Simulation summary

- tetragonal CoPt2(001) surface (space group I41/amd), 11.4 Å thick: HSE06 density of states within about 0.2 eV of the Fermi level 0.427 states/eV per atom, spin polarisation near the Fermi level -1.59 %, largest spin moment on one atom 2.678 μB
- CaPd4In2, (100) film, thickness ≈ 8 Å, indices referred to the ordered cell: PBEsol (remark: doubtful) density of states within about 0.2 eV of the Fermi level 0.481 states/eV per atom
- BaAgBiS3 (space group P21/m): DD-r2SCANH calculated widest gap near the Fermi level 2.144 eV, calculated gap between filled and empty levels 2.144 eV
- InSbTe3 (space group Pnma): HISS calculated band gap 1.02 eV
- lacunar spinel V4GeSe8 (space group F-43m), (001) surface, 10.0 Å film: PBEsol surface energy 0.35 J/m²
- hexagonal CrRh3 (space group P-6m2), Ni replacing Rh (Ni(Rh)) (next to 3 Cr and 9 Rh), 1 in every 27 substituted: HISS (remark: doubtful: the cells may differ in a second way, such as a distortion that only some of them made, so their differences needn't come from the stated change) density of states within about 0.4 eV of the Fermi level 0.650 states/eV per atom
- monoclinic W5Mo7 (space group P2/m), neutral interstitial C atom (C(i)), calculated in a cell of 24 atoms: vdW-DF-cx density of states within about 0.4 eV of the Fermi level 0.627 states/eV per atom
- orthorhombic ordered VMoGe1.5Si2.5 (space group Amm2): r²SCAN lattice constant a 9.095 Å, lattice constant b 4.550 Å, lattice constant c 7.918 Å